Computed values

Crystal  Space group  System  Theory  Remark  Result
rhombohedral AlBiO$_3$  -  Cu substituting for Bi, 1 in 8  r2SCAN+rVV10  -  calculated widest gap near the Fermi level 2.800 eV; calculated gap between filled and empty levels 0.364 eV
La$_2$SeF$_2$Cl$_2$  R$\bar{3}$m, no. 166  neutral La monovacancy, 28-atom cell  DD-PBE0  doubtful: the cell, or its vacuum, may be too small for this result  calculated widest gap near the Fermi level 1.834 eV; calculated gap between filled and empty levels 1.834 eV; net spin moment of the cell 1 μB; largest spin moment on one atom 0.728 μB